Calculated properties

r²SCAN predicts that an In atom (with a share of the trapped electrons; neighbours O at 2.08, 2.30, 2.40 and 2.42 Å; nearest metal Zn at 2.78 Å; 4.0 Å from the defect) at interstitial H (charge -1; as a hydroxyl; nearest metals Ga at 2.4 Å, Zn at 2.5 Å, Ga at 2.6 Å, Zn at 2.6 Å and Zn at 3.0 Å) in underdense amorphous InGaZnO₄ of density 5.24 g/cm³ (remark: a learned potential made the glass; metals trap two of the electrons, and in HSE06 such forms are almost never as stable as charge +1; includes a lasting rearrangement of the glass) has a change in s-orbital occupation in the atomic sphere relative to the same atom in the defect-free structure of 0.19.